DFT results

[isotropic Eliashberg theory in r²SCAN] L12 Rh3V, spin-orbit: if heavy: isotropic Eliashberg Tc (r2SCAN, SOC-corrected where applicable) = 0.0 K